First-principles data

indium sesquioxide (In2O3) (R-3), [0001], [11-20] shear strain component = +5.4% by MACE-MPA-0 (machine-learned potential) -> energy difference ΔE with respect to the unstrained lattice 5.746 meV/atom, shear component of the stress tensor 2.421 GPa
EuGaO3 (C2/m), uniaxial strain ∥ [100]: +1.6%, transverse dimensions constant by PET-OMat-S (machine-learned potential) -> energy difference ΔE with respect to the unstrained lattice 1.927 meV/atom, σ_uniaxial (tensile > 0) 2.610 GPa
strontium aluminum niobate (Sr2AlNbO6) (P4/mmm), uniaxially strained by +1.5% along [100] by PET-OMAD-S (machine-learned potential) -> energy difference ΔE with respect to the unstrained lattice 2.418 meV/atom, σ_uniaxial (tensile > 0) 4.243 GPa
indium(III) antimonide-I, uniaxially strained by +1.2% along [111] by rev-vdW-DF2 -> energy difference ΔE with respect to the unstrained lattice 0.923 meV/atom, σ_uniaxial (tensile > 0) 0.694 GPa
TaAl5 (R-3c), +0.75% uniaxial strain along [0001] by EAM (force field) (remark: doubtful: it relaxed to a cell whose proportions differ from the given one's by over 8%) -> energy difference ΔE with respect to the unstrained lattice 0.230 meV/atom, σ_uniaxial (tensile > 0) 0.607 GPa
CuAu-ordered Ga2SbAs (P-4m2), -1.6% biaxial strain in the (100) plane by PET-OMat-S (machine-learned potential) -> energy difference ΔE with respect to the unstrained lattice 4.956 meV/atom, ⟨σ_∥⟩ (tension positive) -1.866 GPa
ordered Ge0.4Si0.6 (R3m), under biaxial strain of +1% in the (0001) plane by PET-OMat-S (machine-learned potential) -> energy difference ΔE with respect to the unstrained lattice 2.416 meV/atom, ⟨σ_∥⟩ (tension positive) 1.753 GPa
NaLaHf2O6 (I-42m), under biaxial strain of -2% in the (110) plane by SevenNet-0 (machine-learned potential) -> energy difference ΔE with respect to the unstrained lattice 12.44 meV/atom, ⟨σ_∥⟩ (tension positive) -7.656 GPa
PbGeP2 (P3m1), under biaxial strain of -2.4% in the (0001) plane by PBE+D3(BJ) -> energy difference ΔE with respect to the unstrained lattice 11.01 meV/atom, ⟨σ_∥⟩ (tension positive) -2.671 GPa
MnNi3 (Pm-3m), under biaxial strain of +1.6% in the (110) plane by LAK (remark: doubtful: it includes the strain energy of another functional's geometry) -> energy difference ΔE with respect to the unstrained lattice -34.01 meV/atom
Y-123 (YBa2Cu3O7), uniaxial strain ∥ [100]: +2%, transverse dimensions constant by PBEsol -> energy difference ΔE with respect to the unstrained lattice 3.078 meV/atom, σ_uniaxial (tensile > 0) 4.203 GPa
NiPdGeSi (Pm), under biaxial strain of +2% in the (100) plane by MACE-MPA-0 (machine-learned potential) -> energy difference ΔE with respect to the unstrained lattice 6.142 meV/atom, ⟨σ_∥⟩ (tension positive) 3.358 GPa
ordered W0.25Mo0.75Te2 (Pmm2), under biaxial strain of +1% in the (010) plane by rVV10 -> energy difference ΔE with respect to the unstrained lattice 2.213 meV/atom, ⟨σ_∥⟩ (tension positive) 1.320 GPa
Li2AsPS6 (Cm), under biaxial strain of +3% in the (100) plane by r²SCAN -> energy difference ΔE with respect to the unstrained lattice 3.449 meV/atom, ⟨σ_∥⟩ (tension positive) 0.854 GPa
SnZnSi2O6 (C2/c), under biaxial strain of +0.75% in the (100) plane by CHGNet 0.3.0 (machine-learned potential) -> energy difference ΔE with respect to the unstrained lattice 0.401 meV/atom, ⟨σ_∥⟩ (tension positive) 0.614 GPa
NbW3C4 (Imm2), under biaxial strain of +1.5% in the (100) plane by MACE-MPA-0 (machine-learned potential) -> energy difference ΔE with respect to the unstrained lattice 12.24 meV/atom, ⟨σ_∥⟩ (tension positive) 12.18 GPa
tetragonal Ruddlesden-Popper Sr3Hf2O7 (I4/mmm), uniaxial strain ∥ [110]: +2.4%, transverse dimensions constant by CHGNet 0.3.0 (machine-learned potential) -> energy difference ΔE with respect to the unstrained lattice 5.103 meV/atom, σ_uniaxial (tensile > 0) 4.455 GPa
Cs4PbSnSe6 (Cm), +3% biaxial strain in (001), no Poisson relaxation by PBE -> energy difference ΔE with respect to the unstrained lattice 4.649 meV/atom, ⟨σ_∥⟩ (tension positive) 0.559 GPa
YScTa2O8 (P2), uniaxial strain ∥ [010]: +1.6%, transverse dimensions constant by PBEsol -> energy difference ΔE with respect to the unstrained lattice 1.430 meV/atom, σ_uniaxial (tensile > 0) 2.870 GPa
SrSbP (P4/nmm), +2.4% biaxial strain in (001), no Poisson relaxation by PBEsol -> energy difference ΔE with respect to the unstrained lattice 12.29 meV/atom, ⟨σ_∥⟩ (tension positive) 2.751 GPa
rutile titania, under biaxial strain of -3% in the (100) plane by optB86b-vdW -> energy difference ΔE with respect to the unstrained lattice 17.97 meV/atom, ⟨σ_∥⟩ (tension positive) -9.001 GPa
SnMoS4 (P-6m2), uniaxial strain ∥ [0001]: +4.5%, transverse dimensions constant by LDA -> energy difference ΔE with respect to the unstrained lattice 4.043 meV/atom, σ_uniaxial (tensile > 0) 1.553 GPa
InGa2As3 (P3m1), under biaxial strain of +0.8% in the (10-10) plane by vdW-DF-C09 -> energy difference ΔE with respect to the unstrained lattice 1.251 meV/atom, ⟨σ_∥⟩ (tension positive) 0.932 GPa
layered LiCoO2 (R-3m), -0.5% biaxial strain in the (11-20) plane by PBEsol -> energy difference ΔE with respect to the unstrained lattice 0.526 meV/atom, ⟨σ_∥⟩ (tension positive) -1.653 GPa
ordered Hf0.25Ti0.25Zr0.5O2 (I-42m), under biaxial strain of +1% in the (100) plane by PET-OMAD-S+D3(BJ) (machine-learned potential) -> energy difference ΔE with respect to the unstrained lattice 2.626 meV/atom, ⟨σ_∥⟩ (tension positive) 3.806 GPa
wurtzite ZnS (P63mc), +3% uniaxial strain along [1-100], other dimensions held by Stillinger-Weber (force field) -> energy difference ΔE with respect to the unstrained lattice 5.476 meV/atom, σ_uniaxial (tensile > 0) 2.973 GPa
CrFeO3 (R3c), +2% biaxial strain in (0001), no Poisson relaxation by rigid-ion Morse (force field) -> energy difference ΔE with respect to the unstrained lattice 12.77 meV/atom, ⟨σ_∥⟩ (tension positive) 10.16 GPa
In4Te2SeS, sheet, +1.5% uniaxial strain along a shortest lattice vector, other dimensions held by MACE-MPA-0 (machine-learned potential) -> energy difference ΔE with respect to the unstrained lattice 1.045 meV/atom, uniaxial stress as force per unit width (positive for tension) 0.580 N/m
10H-SiC (P3m1), -3.6% uniaxial strain along [0001] by GFN1-xTB (tight binding) -> energy difference ΔE with respect to the unstrained lattice 20.28 meV/atom, σ_uniaxial (tensile > 0) -16.07 GPa
PtPdTe4 (P2/m), under biaxial strain of -1% in the (001) plane by PET-MAD-S 1.6 (machine-learned potential) -> energy difference ΔE with respect to the unstrained lattice 1.177 meV/atom, ⟨σ_∥⟩ (tension positive) -0.716 GPa
K2NiF4-type Ca2SiO4 (I4/mmm), +2% biaxial strain in the (110) plane by MACE-MPA-0 (machine-learned potential) -> energy difference ΔE with respect to the unstrained lattice 9.660 meV/atom, ⟨σ_∥⟩ (tension positive) 6.756 GPa
Sn2Sb2Te5 (R3m), under biaxial strain of +2% in the (0001) plane by rev-vdW-DF2 -> energy difference ΔE with respect to the unstrained lattice 4.862 meV/atom, ⟨σ_∥⟩ (tension positive) 1.146 GPa